Q: What does r2SCAN give for YInAl2O6 in Pmn21?
A: The G is 120 GPa and the Young's modulus (Y) is 303 GPa.

Q: What does r2SCAN give for rhombohedral Pr$_{2}$Ni$_{15}$ in R$\bar{3}$m?
A: The G is 60 GPa and the Young's modulus (Y) is 159 GPa.

Q: What does r2SCAN+rVV10 give for triclinic La$_{6}$CuW$_{2}$O$_{13}$Cl$_{5}$ in P$\bar{1}$?
A: The G is 49 GPa and the Young's modulus (Y) is 127 GPa.

Task: estimate the r2SCAN result for monoclinic AgAuAl$_{2}$O$_{4}$ in P2/m.
Answer: G 74 GPa and Young's modulus (Y) 195 GPa

Task: estimate the r2SCAN+rVV10 result for LiMg2AsI2 in P-3m1.
Answer: G 15 GPa and Young's modulus (Y) 40 GPa

Task: estimate the r2SCAN+rVV10 result for CsHf6Te2Se2 in P4mm.
Answer: G 28 GPa and Young's modulus (Y) 70 GPa

Task: estimate the r2SCAN result for rhombohedral Ca$_{2}$Ni$_{7}$ in R$\bar{3}$m.
Answer: G 59 GPa and Young's modulus (Y) 153 GPa

Task: estimate the r2SCAN result for orthorhombic Ho$_{2}$ScOsB$_{8}$ in Pmc2$_{1}$.
Answer: G 180 GPa and Young's modulus (Y) 419 GPa

Q: What does r2SCAN give for cubic AuIn in Fm$\bar{3}$m?
A: The G is 11 GPa and the Young's modulus (Y) is 31 GPa.

Task: estimate the r2SCAN+rVV10 result for orthorhombic Ca$_{9}$Bi$_{2}$Te$_{6}$ in Cmc2$_{1}$.
Answer: G 21 GPa and Young's modulus (Y) 54 GPa

Q: What does r2SCAN+rVV10 give for tetragonal Ba$_{2}$HgTe$_{2}$ in P4/nmm?
A: The G is 12 GPa and the Young's modulus (Y) is 32 GPa.

Task: estimate the r2SCAN result for triclinic PtTi$_{15}$O$_{32}$ in P1.
Answer: G 89 GPa and Young's modulus (Y) 233 GPa